Simulation summary

Formula; Symmetry; Functional; Remark; Magnetic moment [μ_B/atom]
Zn2InTe2Cl3; C2; r²SCAN; -; 0.00
BaMg2RhH8; P-3m1; r2SCAN+rVV10; -; 0.00
Pb(NO3)F; Amm2; r2SCAN+rVV10; -; 0.00
Cs2SnF4; Cmcm; r²SCAN; -; 0.00
K4PtTe2; R-3m; r2SCAN+rVV10; -; 0.00
Ba2Pd2Si; Fdd2; r²SCAN; -; 0.00
Li2PtP; P-6m2; r²SCAN; -; 0.00
KGaSbH; P3m1; r²SCAN; -; 0.00
AgIrO3; Cmcm; r²SCAN; the magnetic order is undecided; 0.00
TiCd; P4/nmm; r²SCAN; -; 0.00
RuSb2Te; P21/c; r²SCAN; -; 0.00
Li2InPb; Fm-3m; GGA-PBEsol; -; 0.00
CsRbH2Br4; C2/m; r2SCAN+rVV10; -; 0.00
HfGa; Cmcm; r²SCAN; -; 0.00
LaNiGeN; P4/nmm; r²SCAN; the magnetic order is undecided; 0.00
Pd3P2S8; P-3m1; r2SCAN+rVV10; -; 0.00
BiGeSbO6; P312; r²SCAN; -; 0.00
MgAlSiN3; P21; GGA-PBEsol; -; 0.00
ZrGeTe3Se; P21/m; r2SCAN+rVV10; -; 0.00
ThCu2As2; P-3m1; HSE; -; 0.00
ikunolite (Bi4S3); -; r2SCAN+rVV10; -; 0.00
Rb2AgYF6; I4/m; r²SCAN; -; 0.00
Sr2PdC3; P3m1; r²SCAN; -; 0.00
Hf3Zr3NiTe2; P-62m; r²SCAN; -; 0.00